Computed values

[r²SCAN+rVV10] (010) O4RuW surface in Cmmm, 10.3 Å film: WF = 5.16 eV
[MACE-MPA-0 (machine-learned potential)] CaGaSiZn2 in I-4m2, gold replacing gallium, 1 in 5: ΔE_sub = -0.28 eV